- A15 Mo3Ge (310) surface: r²SCAN surface formation energy 2.7 J m-2
- Ruddlesden-Popper Ba2SnO4 (001) surface [I4/mmm, tetragonal]: r2SCAN+rVV10 surface formation energy 0.7 J m-2
- strontium ruthenium oxide (Sr3RuO6) [P2_1/c, monoclinic], (11-1)-oriented surface: r²SCAN surface formation energy 0.9 J m-2
- stannite-type Cu2MnGeTe4 (112) surface: r²SCAN (remark: may be polar) surface formation energy 0.4 J m-2
- strontium nickel oxide (SrNi4O8) [R-3m, rhombohedral], (0001)-oriented surface: r²SCAN surface formation energy 0.8 J m-2
- hexagonal Mg2Ni [P6222], (10-10) surface, no spin: r²SCAN surface formation energy 1.3 J m-2
- Fe-Ni compound Fe4Ni [I4/m, tetragonal], (001)-oriented surface: r²SCAN surface formation energy 2.5 J m-2
- cesium tungsten sulfide (Cs2WS4) [Pnma, orthorhombic], (102)-oriented surface: r2SCAN+rVV10 surface formation energy 0.2 J m-2
- YSb3Te6 (10-1) surface [P2_1/m, monoclinic]: r²SCAN surface formation energy 0.1 J m-2
- copper indium gallium telluride (Cu2InGaTe4) [I-4, tetragonal], (101)-oriented surface: r2SCAN+rVV10 surface formation energy 0.5 J m-2
- Nb-Cu compound NbCu2 [P6/mmm, hexagonal], (11-20)-oriented surface: r²SCAN surface formation energy 2.4 J m-2
- rhombohedral BiAlO3 (01-12) surface [R3c, rhombohedral]: r2SCAN+rVV10 surface formation energy 1.1 J m-2